According to r²SCAN, BiPFe2O6 in R3m (FM) has a calculated VBM–CBM gap of 0.00 eV.